First-principles data

We ran r2SCAN on r2SCAN+rVV10 geometries on a surface N atom (bonded to 3 Al, and to Zr of the adsorbate; 0.1 Å above the adsorbate-free surface's top heavy atom) beside reacted ZrCp(NMe2)3 (split into C9H17N2Zr (on Al and N) and C2H6N (on Al)) on clean AlN(10-10) slab (areal coverage of 0.59 per square nanometer) (remark: other products may be lower) and found that its ground-state QTAIM charge of N is -2.24 e and its Bader charge of N with the core hole (hole charge included) is -1.70 e. When Mn diffusion along the coincidence interface of Cu(111) with two sheets of graphene (cell matching 12:13, misorientation 16.1°, strain on graphene -1.5%/-1.5%) is calculated with rev-vdW-DF2 (remark: the same calculation in r2SCAN missed its lab check; an idealized interface), the activation energy for migration of the Mn–vacancy pair on Cu sites along [-101] is 0.69 eV, the activation energy for migration of the Mn–vacancy pair on Cu sites along [1-21] is 0.69 eV, the migration energy of the Mn interstitial or interstitialcy along [-101] is 0.25 eV and the migration energy of the Mn interstitial or interstitialcy along [1-21] is 0.25 eV. We ran DD-RSH-CAM on Ir at the Dy position in dysprosium sesquioxide (space group Ia-3) (at the 8a Wyckoff position with 6 O nearest neighbours, average distance 2.28 Å) (remark: this charge state isn't settled) and found that its closest iridium–oxygen distance, charge state +3 is 1.92 Å, its Ir off-site displacement, q = +3 is 0.00 Å, its closest iridium–oxygen distance, charge state +2 is 1.97 Å, its Ir off-site displacement, q = +2 is 0.00 Å, its closest iridium–oxygen distance, charge state +1 is 2.02 Å and its Ir off-site displacement, q = +1 is 0.00 Å. We ran PBE0-D3(BJ)/SMD//B3LYP-D4 with no outer waters and a literature proton hydration energy on the dissociation of [La(C4H4O6)(H2O)7]⁺ into [La(C4H3O6)(H2O)6], H2O and H⁺ in water (ligand, in any protonation state: L-tartrate) (remark: the same calculation in ωB97M-V/SMD missed its lab check; the method's mean absolute error on like measurements is 4.1 log units) and found that its acidity constant pK_a at 25 °C is 11.8. We ran transition-state theory on r2SCAN+rVV10 on the reaction Hf-O + NH3 → Hf-NH2 + H-O of one molecule with one Hf-O bond in amorphous Hf2Si2O5N2 (at one 1.96 Å bond picked for a low product, with the attacked Hf bonded to 6 O, and the leaving O to 2 Hf at an angle of 147° to the bond) (remark: not checked against measurements; a learned potential made the glass; other bonds change too; includes the molecule's move from another atom, where it may react more easily; the attacked bond doesn't fully break; no tunnelling or back reaction) and found that its log10 of the frequency factor in s⁻¹ at 25 °C, zero-point term included is 14.8, its log10 of the frequency factor in s⁻¹ at 400 °C, zero-point term included is 13.6 and its log10 of the frequency factor in s⁻¹ at 900 °C, zero-point term included is 13.2. When a Mn atom occupying a Ge lattice site (MnGe) in rutile germanium(IV) oxide (total magnetic moment 3 μB for q = 0 and 4 μB for q = -1) is calculated with DD-r2SCAN, the total mass-weighted distortion ΔQ (0/-1) is 1.30 amu^½ Å and the largest atomic displacement between the 0 and -1 charge states is 0.14 Å. We ran HISS on a Bi atom occupying an Y lattice site (BiY) in cubic yttrium sesquioxide (Y site type: 6 × O at mean 2.28 Å, spin polarization 0 μB at q = 0 and 1 μB at q = -1) (remark: one charge is never the lowest (negative U); this method missed its lab check) and found that its (0/1-) level relative to the valence band maximum is 5.40 eV and its (0/1-) level's depth below the conduction band minimum is 1.03 eV. When the reaction Al(iPr-amd)(C2H5)2* → Al(C2H5)2* + iPr-amd* on Al/Cu-terminated θ-CuAl2(101) (iPr-amd: N,N'-diisopropylacetamidinate) is calculated with rev-vdW-DF2 (remark: this method missed its lab check), the barrier height from the adsorbed reactant to the transition state is 0.14 eV and the apparent activation barrier, referenced to the gas-phase reactant is -0.93 eV. We ran HSE06 on rhenium replacing tin in rutile tin dioxide (net spin moment: 2 μB for charge +1, 3 μB for charge 0) and found that its total mass-weighted distortion ΔQ (+1/0) is 1.32 amu^½ Å and its largest atomic displacement between the +1 and 0 charge states is 0.09 Å. We ran PBEsol on rescaled r2SCAN geometries (VASP) on Si on Au's site at the coherent twin boundary on (111) in Au (space group Fm-3m) (remark: not checked against measurements) and found that its segregation energy at the site closest to the fault plane (negative = bound) is -0.038 eV. When S on Si's site next to a vacancy of Si in diamond cubic Si (space group Fd-3m) (in its lowest form at each charge) is calculated with HSE06 (remark: the spin is unsure; it may have changed its form; a charge isn't stable at this strain), the charge transition level ε(0/-1) relative to the VBM at -2% biaxial strain in the (001) plane, most favorable defect orientation is 1.089 eV and the CTL (0/-1) from the valence band edge at -1% strain, [110] uniaxial loading, most favourable orientation is 1.060 eV. When an isolated [001] nanowire with a diameter of 0.64 nm, made of ditantalum silicide (space group I4/mcm, tetragonal) (Ta6Si4 per period, 10 atoms in total) is calculated with PBEsol on rescaled r2SCAN geometries (remark: functionals differ widely on its moments), the maximum atomic magnetic moment is 0.05 Bohr magnetons, the lowest signed atom-resolved magnetic moment (positive along the largest moment) is -0.05 Bohr magnetons and the net magnetic moment per 10-atom cell (sum of atomic moments) is 0.00 Bohr magnetons. We ran PBEsol + Landauer transport on Si at the Σ13 (510)[001] symmetric tilt grain boundary in fcc Cu (substituting for Cu, 1.02 solute atoms per nm²) (remark: the same calculation in r2SCAN missed its lab check on pure metals' clean boundaries; may not be converged) and found that its additional specific resistance due to the solute is 0.046 fΩ m², its RA product is 0.158 fΩ m², its average reflection probability R is 15.2 % and its Landauer conductance per unit cross-sectional area is 0.9613 ×10¹⁵ S/m². When vacancy-mediated N diffusion on the O sublattice in bromellite (beryllium monoxide) (path: the lowest for long-range travel within one plane, charge -1) is calculated with PBEsol (remark: a rival form or path lies close; not checked against measurements), the ΔVm (> 0 if the migration barrier rises under compression) is 4.5 Å³, the ∂Em/∂ε_biax in the (001) plane, tensile strain positive is -124 meV/%, the min. dE_m/dε over orientations (uniaxial stress ∥ [100], tensile ε > 0) is -76 meV/% and the maximum strain derivative of the migration barrier over orientations, uniaxial stress along [100] (tensile strain positive) is 14 meV/%. When Cu on Zn's site next to Na on Zn's site in wurtzite ZnO (space group P63mc) (charge -1, spin 1/2, about Cs symmetry, nucleus: Zn with 4 O at 1.95 to 1.98 Å, 3.25 Å from the atom with the most spin, mean of 2 alike) is calculated with PBEsol on HSE06 geometries (remark: the isotropic part lacks core polarization), the isotropic hyperfine coupling constant of ⁶⁷Zn is -2.42 MHz and the Zn-67 anisotropic HFCC A_dip (A∥ = A_iso + 2A_dip) is 0.16 MHz. When an ordered monolayer of the phosphonic acid C4H11O3P (R-PO(OH)2 → RPO3* + H2, R = butyl) on bare RuAl(110) (3.99 molecules per nm², 1 per cell) is calculated with optB88-vdW on rev-vdW-DF2 geometries (remark: not checked against measurements; r2SCAN+rVV10's magnetism here may be an artefact; noisy by about 0.05 eV), the work function Φ of the uncoated substrate is 4.92 eV. We ran r2SCAN on interstitial F (F_i) diffusion in moly disilicide (space group I4/mmm, tetragonal) (highest saddle point for diffusion in the (001) plane, F coordinated by 2 Si and 1 Mo) (remark: rough, from a coarse k-mesh) and found that its relaxation volume is 13.9 Å³. We ran PBEsol on the band of the scissor of CH2 bonded to two C (the lower in wavenumber of 2 such; one mode per cell) at the reacting site after the step Ru(EtCp)2 → C14H17Ru* + H* (Ru(EtCp)2 dissociates at a C-H bond of an ethyl's CH3) on Ir(111), with a quarter layer of O in fcc hollows (2×2) (1.0 nm² cell) (remark: such values missed their lab check in r2SCAN+rVV10; the product may have lower forms) and found that its harm. freq. is 1300 1/cm. When Ag diffusion by exchange with a vacancy in niobium(III) nitride (space group P-6m2, hexagonal) (N-site species + V_N pair, chemical-potential range cut off by elemental precipitation or spontaneous vacancies, stability against other compounds not imposed) is calculated with r2SCAN (remark: this method missed its lab check; an upper bound; diffusion in real samples may be far faster), the activation energy for diffusion including vacancy formation in the niobium-rich limit is 4.34 eV and the activation energy for diffusion including vacancy formation in the nitrogen-rich limit is 7.00 eV. When an Y atom occupying a Zr lattice site next to an Y atom occupying a Zr lattice site (YZr–YZr) in ordered Hf0.5Zr0.5O2 (space group Pc, monoclinic) (polar orthorhombic phase, Hf and Zr in alternate (001) planes, charge -1, spin 1/2, about C1 symmetry, nucleus: Y with 7 O at 2.16 to 2.35 Å, part of the defect, 4.43 Å from the atom with the most spin) is calculated with r2SCAN on HSE06 geometries (remark: this charge is never the stable one; the isotropic part lacks core polarization), the ⁸⁹Y Fermi contact coupling a_iso is -0.70 MHz and the ⁸⁹Y dipolar hyperfine coupling constant T (A∥ = A_iso + 2T) is -0.17 MHz. When a S atom occupying a C lattice site next to a Ga atom occupying a Si lattice site (SC–GaSi) in 4H-carborundum (4H polytype, charge 0, spin 1/2, on the hexagonal site of C and the hexagonal site of Si, about C1 symmetry, nucleus: C with 4 Si at 1.88 to 1.89 Å, 3.56 Å from the atom with the most spin) is calculated with r2SCAN on HSE06 geometries (remark: may not be the lowest state of this charge; the cell is far too small for this state; sensitive to the k-mesh), the site spin magnetisation (Voronoi-cell integration) is 0.007 electrons. We ran r2SCAN on interstitial Cu at the P core of the 30° Shockley partial in InP (space group F-43m) (Burgers vector 1/6⟨112⟩, line along ⟨110⟩, glide plane (111), core structure: glide set, with its core atoms paired along the line, one defect per 16.7 Å of line) and found that its nearest-neighbour distance of Cu in the bulk, charge state +1 is 2.38 Å and its Löwdin partial charge of Cu in the bulk for the +1 charge state is 0.81 e. We ran HSE06 on a H interstitial defect next to a Nb atom occupying a W lattice site (H_i–Nb_W) in tungstenite (tungsten(IV) sulfide) (space group P63/mmc, hexagonal) (2H polytype, at the measured lattice, charge 0, C2v symmetry, local vibrational mode: the 3rd highest of 5) and found that its harm. freq. is 741 1/cm. We ran r2SCAN+rVV10//rev-vdW-DF2 on Al(CH3)2Cl2* + NiCl* → Al(CH3)Cl2* + Ni(CH3)Cl* on Ni2Al3(10-11) (Al termination) (remark: the same calculation in rev-vdW-DF2 missed its lab check; the saddle is only one stage's, and another may be higher; DFT didn't follow the whole path) and found that its activation energy relative to the separately adsorbed reactants is 0.32 eV.